[RPBE//r2SCAN+rVV10] OH-terminated amorphous SiO2 (4.1 OH nm⁻²), reaction O-H* + O-SnI3* → (O)2SnI2* + HI (later ligand exchange; following O-H* + SnI4 → O-SnI3* + HI; the grafted Sn is bonded to one O of the surface), in-plane supercell area of 1.45 nm² (remark: r2SCAN+rVV10 missed its lab check on barriers; one patch of a glass that a learned potential made): E_a = 1.56 eV, backward activation energy from the adsorbed product complex = 0.27 eV
[r2SCAN on HSE06 geometries] hafnia (space group Pca21), interstitial H atom complexed with Ti substituting for Hf (H_i–Ti_Hf), charge -2, spin 1/2, about C1 symmetry, nucleus: Hf with 7 O at 2.05 to 2.22 Å, 3.4 Å from the atom with the most spin (remark: hardly checked against measurements for such a metal; the electron may be partly the host's own; the isotropic part lacks core polarization): isotropic hyperfine coupling constant of ¹⁷⁷Hf = 6.20 MHz, axial part (A∥ − A_iso)/2 of the ¹⁷⁷Hf hyperfine tensor = -0.14 MHz
[rev-vdW-DF2] an adlayer of atomic Ni on Al-terminated Ni2Al3(10-11), 1.21 nm² cell (remark: at best metastable in rev-vdW-DF2): work function of the adsorbate-covered surface at 24.0 per nm² = 4.92 eV, q_Bader per adsorbate (average, 24.0 nm⁻²) = -0.49 e
[RPBE at r2SCAN's lattice] 4H-silicon carbide, interstitial O atom complexed with P substituting for Si (O_i–P_Si), 4H polytype, charge -1, Cs symmetry, local vibrational mode: the 3rd highest of 5, in a phonon gap (remark: its lab check passed, but had no case like this): harmonic wavenumber ν̃ = 655 cm^-1
[LAK on r2SCAN geometries] a-In–Ga–Zn–O with cation ratio In:Ga:Zn = 10:1:1, O atom (bonded to 3 In; 3.01 Å from the defect) at interstitial H (charge +1; as a hydroxyl; nearest metals In at 2.6 Å, In at 2.6 Å, Zn at 2.7 Å, In at 2.8 Å and In at 3.3 Å) (remark: such values missed their lab check; a learned potential made the glass): NQCC C_Q for ¹⁷O = 4.67 MHz
[r²SCAN] a-Ga2O3, O atom (bonded to 3 Ga; 2.84 Å from the defect) at an O vacancy holding one H (charge -1; as H on metal; the missing O was bonded to 3 Ga; nearest metals Ga at 1.5 Å, Ga at 1.7 Å, Ga at 2.0 Å, Ga at 3.1 Å and Ga at 3.3 Å) (remark: such values missed their lab check; a learned potential made the glass; metals trap two of the electrons): NQCC C_Q for ¹⁷O = 5.00 MHz, EFG asymmetry parameter η = 0.63
[B3LYP-D4/C-PCM] acid hydrolysis of the Sn–O bond in the SnO2 cluster model Sn(OH)3-OSn(OH)3 by aqueous H3O⁺, 2 extra explicit H2O, [etchant] = 1 M, hydrolysis pathway (remark: this method missed its lab check; rough, as its top isn't a saddle; the metal has fewer neighbors than in many solids, so may react far more easily than its film; the metal may hold too few waters; ωB97M-V's barriers on metals are below measured ones; forms with a further bridge, which can be much lower, were left out): free-energy increase ΔG at 25 °C between the two states identified by ωB97M-V as setting the barrier = 37.4 kJ mol⁻¹
[harmonic transition-state theory on RPBE//rev-vdW-DF2] H2O_ads + I_ads → HI_ads + OH_ads on mixed Al/Cu-terminated θ-CuAl2(101): log10 of the site-normalized forward rate constant in s⁻¹ at unit coverages, 200 °C = 4.8, log10 of the site-normalized forward rate constant in s⁻¹ at unit coverages, 300 °C = 6.1, log10 of the site-normalized forward rate constant in s⁻¹ at unit coverages, 400 °C = 7.0, log10 of the backward rate constant in site⁻¹ s⁻¹ at 300 °C and unit coverages = 11.6
[PBEsol] polar orthorhombic (Pca21) Hf0.5Zr0.5O2 with Sc on 3.12% of the cation sites and H on 1.56% of the anion sites, fully relaxed (zero stress), one Zr16Hf15ScO63H SQS realization, single ferroelectric domain, Voigt axes 1 ∥ long lattice vector and 3 ∥ P counted from fluorite (remark: not checked against measurements): d33 = -2.1 pm/V, d31 = -2.3 pm/V, d32 = -2.5 pm/V, d15 = -2.7 pm/V, d24 = 8.2 pm/V, effective d33,f of a film clamped by its substrate, along c = -3.64 pm/V
[transition-state theory with Eckart tunneling on r2SCAN-D4//ωB97X-D3(BJ)] gas-phase formation of SiBr3CH3 and Ga(CH3)2Br from SiBr4 and Ga(CH3)3 via ligand exchange (remark: not checked against measurements): log₁₀ of the second-order rate constant (cm³ molecule⁻¹ s⁻¹) in the infinite-pressure limit at 100 °C = -29.9, log₁₀ of the second-order rate constant (cm³ molecule⁻¹ s⁻¹) in the infinite-pressure limit at 200 °C = -26.8, log₁₀ of the second-order rate constant (cm³ molecule⁻¹ s⁻¹) in the infinite-pressure limit at 300 °C = -24.7, log₁₀ of the second-order rate constant (cm³ molecule⁻¹ s⁻¹) in the infinite-pressure limit at 400 °C = -23.2
[transition-state theory with Eckart tunneling on PW6B95-D3(BJ)//ωB97X-D3(BJ)] gas-phase ligand exchange MoCp2Cl2 + Si2H6 → MoHCp2Cl + SiH3SiH2Cl (remark: not checked against measurements): log₁₀ of the second-order rate constant (cm³ molecule⁻¹ s⁻¹) in the infinite-pressure limit at 100 °C = -31.9, log₁₀ of the second-order rate constant (cm³ molecule⁻¹ s⁻¹) in the infinite-pressure limit at 200 °C = -28.4, log₁₀ of the second-order rate constant (cm³ molecule⁻¹ s⁻¹) in the infinite-pressure limit at 300 °C = -26.1, log₁₀ of the second-order rate constant (cm³ molecule⁻¹ s⁻¹) in the infinite-pressure limit at 400 °C = -24.5
[PBEsol on r2SCAN geometries] iridium dioxide (space group P42/mnm), Hf substituting for Ir (HfIr), chemical potentials bounded by the elemental phases or spontaneous vacancy formation, competing compounds not considered (remark: not checked against measurements): solution energy of Hf under Ir-rich conditions, relative to bulk Hf = -6.85 eV, solution energy of Hf under O-rich conditions, relative to bulk Hf = -9.50 eV
[r²SCAN] migration of Ag atoms along the symmetric Σ7 [-111] tilt grain boundary on the (321) plane in fcc Rh (remark: this method missed its lab check): substitutional silver energy relative to the most stable silver state there = 0.00 eV, energy difference between the substitutional Ag–vacancy pair on Rh sites and the most stable state of Ag there = 0.49 eV
[optB86b-vdW] bilayer of BiTeBr (Br-Bi-Te from the bottom) on BiTeBr (Te-Bi-Br from the bottom) in AbC AcB stacking, site order: bottom to top, uppercase = anion (remark: not checked against measurements): dipole potential step (upper vacuum relative to lower vacuum) = -8.7 mV, rigid-layer shear (C) mode frequency = 12.0 cm^-1, wavenumber of the rigid-layer breathing mode = 21.5 cm^-1, difference in mean electrostatic potential at the atomic sites (upper layer minus lower) = -10.2 mV
[PBEsol + harmonic transition-state theory on rescaled r2SCAN geometries and vibrations] W (space group Pm-3n), P migration by the interstitial mechanism, under 1 bar each of PH3 and H2, as if the solution stayed dilute and no compound formed (remark: not checked against measurements): log10 P (permeability in atoms/m/s, T = 100 °C) = -31.7, log10 P (permeability in atoms/m/s, T = 400 °C) = -7.3, log10 P (permeability in atoms/m/s, T = 800 °C) = 4.1
[r²SCAN] non-crystalline In-Ga oxide of metal composition In:Ga = 1:2, O atom (bonded to 2 In and 2 Ga; 2.96 Å from the defect) at an O vacancy holding one H (charge -1; as H on metal; the missing O was bonded to 2 Ga; nearest metals Ga at 1.4 Å, Ga at 1.7 Å, Ga at 2.6 Å, In at 2.9 Å and In at 3.5 Å) (remark: not checked against measurements; a learned potential made the glass; metals trap two of the electrons, and in HSE06 such forms are almost never as stable as charge +1; without the cell's charged background, about 0.2 eV higher per unit of positive charge; with the core hole its sign may differ): initial-state contribution to the O 1s binding energy shift from the average over O atoms in the defect-free film = 0.31 eV, initial-state O 1s core-level shift (CLS) from the same atom's binding energy in the pristine structure = -0.33 eV
[harmonic transition-state theory on optB88-vdW//rev-vdW-DF2] AlHCl2(ads) → AlCl2(ads) + H(ads) on Al/Cu-terminated η2-CuAl(001) in the b < c < a axis setting (remark: the same calculation in rev-vdW-DF2 missed its lab check on barriers): log10 of the rate constant of the forward reaction in s⁻¹ at 200 °C = 4.4, log10 of the rate constant of the forward reaction in s⁻¹ at 300 °C = 5.9, log10 of the rate constant of the forward reaction in s⁻¹ at 400 °C = 7.0, log10 of the backward rate constant in site⁻¹ s⁻¹ at 300 °C and unit coverages = 8.1, log10 γ at 300 °C, γ = reaction probability per gas-surface collision = 0.0
[r2SCAN molecular dynamics] disilicon dinitride oxide, Si PKA, sinoite-type, a > b > c, 3 N + 1 O coordinated site, 200 atoms, T = 0 K, PKA direction [-0.32 1 -0.84], 36° off the closest bond, passing 1.0 Å from the O atom 3.6 Å ahead (remark: this method missed its lab check in oxides; the damage lies in a narrow window, as a stronger kick left none; from the kinematics of one head-on collision with a free atom): threshold Xe ion energy for any lasting displacement damage = 102 eV, knock-on threshold E_th (incident electron energy, any stable defect) = 505 keV
[r2SCAN ΔSCF on HSE06 geometries] a-HfO2 on a-InGaZnO4, O atom (bonded to 1 Sn at 2.07 Å and 3 In at 2.11 to 2.35 Å; bonded to the added Sn; 3.3 Å into the amorphous InGaZnO4 from the interface) at Sn on Ga's site (charge +1; 3.3 Å into the amorphous InGaZnO4 from the interface) in a stack (remark: atoms' shifts narrowly missed their lab check; one small model of the interface; includes a wider rearrangement of the stack): O 1s binding energy shift relative to the average inside the defect-free amorphous InGaZnO4 = 0.38 eV
[r2SCAN molecular dynamics] (100)-oriented TiN with 2.8 × 10¹⁴ chlorine atoms/cm² added to its bare surface, recoil ejection of TiCl from the surface, individual trajectory after a 8.573 eV surface-normal kick toward the vacuum on TiCl as a whole, linked to the slab by 5 Ti–N bonds, its Ti located 2.31 Å below the uppermost atom, 0.71 nm² cell at 0 K: height gain of the TiCl after 13.32 fs = 0.580 Å, height gain of the TiCl after 24.46 fs = 1.02 Å, height gain of the TiCl after 39.51 fs = 1.52 Å, height gain of the TiCl after 59.11 fs = 2.03 Å, height gain of the TiCl after 84.37 fs = 2.52 Å, height gain of the TiCl after 118.05 fs = 3.01 Å
[optB88-vdW//rev-vdW-DF2] the reaction RuF5* → RuF4* + F* on Ru(0001) precovered with 4.9 C2H5 per nm², 1.02 nm² cell (remark: the same calculation in rev-vdW-DF2 missed its lab check on clean surfaces' barriers; the layer rearranges into a higher form than its reference, and a lower one may exist; the layer has a lower arrangement that the search missed; the search may have missed a lower arrangement of the layer; further bonds break past the saddle): reaction barrier measured from the adsorbed reactant = 0.23 eV
[r2SCAN with semicore states] amorphous In-Ga-Zn oxide (In:Ga:Zn = 1:4:1), O atom (bonded to 1 In and 2 Ga at 1.97 to 2.07 Å), defect-free, quenched sample 5 (remark: such values missed their lab check; a learned potential made the glass): NQCC C_Q for ¹⁷O = 3.23 MHz
[HSE06 on r2SCAN geometries] Ca-doped InAs (F-43m, 5.6×10²⁰ cm⁻³, 3.12% of In sites substituted), periodically arranged neutral impurities, cell dimensions from r2SCAN+rVV10 for the undoped crystal, no spin-orbit interaction (remark: this method missed its lab check): optical bandgap increase with E_F lowered rigidly in the undoped host bands to give the same hole count = 0.387 eV, rigid-band m*_opt of the dopant-free host at matched hole concentration = 0.450 m_0, bare plasma frequency ω_p of the pristine host under rigid-band p-type doping to the same carrier density = 1.30 eV
[rev-vdW-DF2] SiI3CH2CHCH2(ads) → CH2CHCH2(ads) + SiI3(ads) on NiSi(010) (Ni–Si termination, axis order b < a < c) (remark: this method missed its lab check; only an estimate, as no saddle converged): reaction barrier measured from the adsorbed reactant = 0.65 eV, transition-state energy referenced to the vapor-phase reactant = -1.71 eV
[r²SCAN] P21/c-phase ZrO2 with 3.12% of the cation sites taken by Y and 1.56% of the anion sites taken by Cl, cell and ions relaxed to zero stress, single Zr31YO63Cl SQS cell (remark: not checked against measurements): relative energy with respect to the ferroelectric Pca2_1 phase = -52.1 meV per formula unit
[HSE06-D3(BJ) on r2SCAN+rVV10 geometries] one CH4 molecule on free-standing monolayer h-BN with a ten-atom, two-ring pore whose 8 edge atoms are each terminated by one H, two-sided asymmetry of the relaxed defect, with one side defined as upper (remark: r2SCAN+rVV10 missed its lab check on the few such cases measured; partly strain, at r2SCAN+rVV10's lattice constant): barrier to pass through the sheet from its deepest physisorption well = 0.58 eV
[r²SCAN] an extra Ir atom in amorphous Ga2O3, charge +2, Fermi level at mid-gap, mean over cells' lowest sites (remark: not checked against measurements; a learned potential made the glass; charge or spin leaves the guest in some cells; the glass settled further in some cells): solution energy with respect to elemental bulk Ir = 1.49 eV, E_sol (ref. free Ir atom) = -5.62 eV
[PBEsol] polar orthorhombic (Pca21) HfO2 with Ca on 6.25% of the cation sites and W on 6.25% of the cation sites, stress-free, one quasi-random Hf28Ca2W2O64 cell, lowest unconstrained path found for polarization reversal in 32 formula units (remark: not checked against measurements): polarization switching barrier = 35.1 meV per formula unit
[ωB97M-V/C-PCM//B3LYP-D4 with no outer waters and a literature proton hydration energy] aqueous-phase deprotonation step [Au(CH2N5)(H2O)] → [Au(CH2N5)(OH)]⁻ + H⁺, ligand, in any protonation state: 5-aminotetrazolate (remark: the same calculation in ωB97M-V/SMD missed its lab check): pKa value at 25 °C = 3.2
[HSE06] wurtzite aluminum nitride (space group P63mc), Sc substituting for Al complexed with C substituting for N (ScAl–CN), charge 0, spin 1/2, about C3v symmetry, nucleus: Al with 3 N at 1.88 to 1.90 Å and 1 C at 1.95 Å, 1.95 Å from the atom with the most spin, mean of 3 alike: ²⁷Al quadrupolar coupling constant = 3.07 MHz, EFG asymmetry parameter η = 0.73, N↑ − N↓ in the atom's Voronoi cell = 0.007 electrons, integrated s spin density inside the atomic PAW sphere = -0.003 electrons, p-projected spin magnetization within the atom's PAW sphere = -0.003 electrons, N_d↑ − N_d↓ in the atom's PAW sphere = 0.006 electrons
[ωB97M-V//ωB97X-D3(BJ)] the gas-phase ligand exchange TaH3Cp2 + AlCl3 → TaH3CpCl + AlCpCl2: κ_Eckart (highest TS, 100 °C) = 1, κ_Eckart (highest TS, 200 °C) = 1, κ_Eckart (highest TS, 300 °C) = 1, κ_Eckart (highest TS, 400 °C) = 1
[HSE06] diamond cubic Si (space group Fd-3m), Au on Si's site next to interstitial Li, charge 0, spin 1, about C3v symmetry, nucleus: Au with 4 Si at 2.36 to 2.45 Å and 1 Li at 2.48 Å, part of the defect and with the most spin (remark: transition-metal guests' couplings missed their lab check; the ground state is unsure; the orbital term is left out, and may be large): smallest-magnitude principal value of the ¹⁹⁷Au hyperfine tensor = -24.1 MHz, middle-magnitude ¹⁹⁷Au hyperfine A-tensor eigenvalue = -24.1 MHz, largest-magnitude principal value of the ¹⁹⁷Au hyperfine tensor = -49.5 MHz, ¹⁹⁷Au isotropic hyperfine constant, core-polarization contribution = -7.05 MHz